Calculated properties

low-density a-InGaZnO4 (ρ = 4.75 g/cm³), O atom (bonded to 2 In and 1 Ga; 2.78 Å from the defect) at an O vacancy holding one H (charge -1; as H on metal; the missing O was bonded to 2 Ga and 1 Zn; nearest metals Zn at 1.7 Å, Ga at 1.7 Å, Ga at 2.9 Å, Ga at 3.5 Å and In at 3.8 Å)
functional: r2SCAN
remark: not checked against measurements; a learned potential made the glass; metals trap two of the electrons, and in HSE06 such forms are almost never as stable as charge +1; without the cell's charged background, about 0.2 eV higher per unit of positive charge; with the core hole its sign may differ
initial-state ΔBE(O 1s) vs. the O mean in the defect-free film: 0.01 eV
defect-induced initial-state shift in the O 1s binding energy of the same atom: -0.13 eV